Simulation summary

| Crystal | Space group | System | Method | Result |
|---|---|---|---|---|
| Pb4CdS3Se2 | R3m | +1.5% biaxial strain in the (11-20) plane | r²SCAN | energy relative to the unstrained cell 2.489 meV/atom; mean in-plane stress, positive in tension 0.812 GPa |
| Zr2WSi2 | P4/mbm | +2.4% biaxial strain in the (001) plane, other dimensions held | MACE-MPA-0 (machine-learned potential) | energy relative to the unstrained cell 22.94 meV/atom; mean in-plane stress, positive in tension 8.566 GPa |
| HfSSe | P6_3mc | under uniaxial strain of +1.5% in the [1-100] direction | r2SCAN+rVV10 | energy relative to the unstrained cell 2.089 meV/atom; uniaxial stress, positive in tension 1.929 GPa |
| CoGa4Sc5 | P4/mmm | -3% biaxial strain in (001), no Poisson relaxation | SevenNet-0 (machine-learned potential) | energy relative to the unstrained cell 18.91 meV/atom; mean in-plane stress, positive in tension -5.854 GPa |
| Sr2PtAl | R3m | +2.4% biaxial strain in the (0001) plane | PET-OMat-S (machine-learned potential) | energy relative to the unstrained cell 12.02 meV/atom; mean in-plane stress, positive in tension 1.763 GPa |
| Co6Rh | C2/m | (001) biaxial strain, ε = +0.5% | PET-OMat-S (machine-learned potential) | energy relative to the unstrained cell 0.590 meV/atom; mean in-plane stress, positive in tension 1.680 GPa |
| M-Nb2O5 | I4/mmm | +2% strain along the [110] axis, no transverse cell relaxation | r²SCAN | energy relative to the unstrained cell 5.242 meV/atom; uniaxial stress, positive in tension 5.563 GPa |
| CV2 | P-3m1 | -1.2% uniaxial strain along [0001] | GFN1-xTB (tight binding) | energy relative to the unstrained cell 0.129 meV/atom; uniaxial stress, positive in tension -2.181 GPa |